Computed values

Pd5Bi2 in Cccm, No. 66
functional: r2SCAN
small-sphere absorption in water over the 400–700 nm range: 16 μm²/μm³
small-sphere absorption in water over the 700–1350 nm range: 4.2 μm²/μm³